| crystal | system | theory | remark | excess energy over a mechanical mixture of 0.875 perovskite PbTiO₃ and 0.125 perovskite PbZrO₃ [meV per formula unit] |
|---|---|---|---|---|
| perovskite-type PbTiO₃ in which zirconium replaces 1 of the titanium atoms in 8 formula units | stress-free | HSE06 on r2SCAN+rVV10 geometries | not checked against measurements; functionals give different forms of the perovskite cell | 24.6 |